First-principles data

RuPdNiSi6 (P3m1) by DFT (PBEsol) → N(E) within ~0.2 eV of EF 0.264 states/eV per atom
CdMg4SeTe4 (R-3m) by DFT (PBEsol) (remark: doubtful) → N(E) within ~0.2 eV of EF 0.095 states/eV per atom
Ni4MgPb (P-6m2), at 10 GPa by PW91 → N(E) within ~0.2 eV of EF 0.622 states/eV per atom
PtTe (R-3m) by r²SCAN+rVV10 → N(E) within ~0.2 eV of EF 0.441 states/eV per atom, avg. Fermi velocity vF 8.329 10⁵ m/s
ordered W0.5Mo0.5N (P-3m1), -0.5% (0001) biaxial strain by DFT (PBE) → N(E) within ~0.2 eV of EF 0.448 states/eV per atom, avg. Fermi velocity vF 7.255 10⁵ m/s, strain energy per atom 1.258 meV per atom, average of the two in-plane principal stresses (tension taken as positive) -3.398 GPa
FePtNi6 (Fm-3m), +2% (111) biaxial strain by DFT (PBE) → N(E) within ~0.2 eV of EF 1.214 states/eV per atom, spin polarisation near the Fermi level -70.91 %, maximum spin magnetic moment on a single atom 3.103 μB, strain energy per atom 11.18 meV per atom, average of the two in-plane principal stresses (tension taken as positive) 7.279 GPa
HfZr2TiSi4 (Pm), +2.4% biaxial (100) strain at constant perpendicular cell length by DFT (PBE) → N(E) within ~0.2 eV of EF 0.275 states/eV per atom
C54 TiSi2 (Fddd), under uniaxial strain of +0.75% in the [100] direction by DFT (PBEsol) → N(E) within ~0.2 eV of EF 0.376 states/eV per atom
TaZr2N3 (I4/mmm), +4.5% strain along the [100] axis, no transverse cell relaxation by DFT (r2SCAN) → N(E) within ~0.2 eV of EF 0.385 states/eV per atom, uniaxial stress (tension positive) 18.20 GPa
MoW2N3 (I4/mmm), at 6 GPa by DFT-LDA → N(E) within ~0.2 eV of EF 0.301 states/eV per atom
CsCl-type MnRh, -1% (001) biaxial strain by revPBE → N(E) within ~0.2 eV of EF 0.822 states/eV per atom, spin polarisation near the Fermi level 80.02 %, maximum spin magnetic moment on a single atom 3.447 μB, strain energy per atom 2.161 meV per atom, average of the two in-plane principal stresses (tension taken as positive) -2.268 GPa [experiment: unstrained MnRh (tetragonal CuAu (L1_0) type, P4/mmm): ordered moment = 2.3 μB (for Mn, 77 K, neutron diffraction)]
RuFe (Cmmm) by optB88-vdW → N(E) within ~0.2 eV of EF 1.323 states/eV per atom, avg. Fermi velocity vF 3.650 10⁵ m/s, spin polarisation near the Fermi level 2.55 %, maximum spin magnetic moment on a single atom 2.637 μB
CoFe (Cmmm), -1% (001) biaxial strain by DFT (PBEsol) → N(E) within ~0.2 eV of EF 0.900 states/eV per atom, spin polarisation near the Fermi level -60.62 %, maximum spin magnetic moment on a single atom 2.545 μB, strain energy per atom 3.607 meV per atom, average of the two in-plane principal stresses (tension taken as positive) -4.382 GPa [experiment: unstrained CoFe (Pm-3m): ordered moment = 2.9 μB (for Fe, ordered alloy, neutron diffraction and magnetometer)]
A15 Zr3Au by DFT (PBEsol) → N(E) within ~0.2 eV of EF 1.045 states/eV per atom
CuCl2 (P21/c) by PBE+D3(BJ) → N(E) within ~0.2 eV of EF 0.745 states/eV per atom
Si5CGe4 (R3m), +2% (0001) biaxial strain by r²SCAN+SOC → N(E) within ~0.2 eV of EF 0.059 states/eV per atom